gaseous Ti(NHtBu)(OMe)3⁻, doublet, anion of: (tert-butylamido)trimethoxotitanium
functional: ωB97X-D3(BJ)
Hirshfeld charge on Ti: 0.46 e
net Hirshfeld charge of the tert-butylamide ligand: -0.35 e
Hirshfeld charge of the least positive methoxo (OCH₃) ligand: -0.40 e
max q_Hirshfeld(OMe ligand): -0.36 e
Hirshfeld ρs(Ti): 0.89
Hirshfeld spin population on the t-BuNH ligand: 0.05

gaseous Ti(OtBu)4, name: tetrakis(tert-butoxo)titanium
functional: ωB97X-D3(BJ)
Hirshfeld charge on Ti: 0.59 e
least positive Hirshfeld charge on one tert-butoxo ligand: -0.16 e
most positive Hirshfeld charge on one tert-butoxo ligand: -0.14 e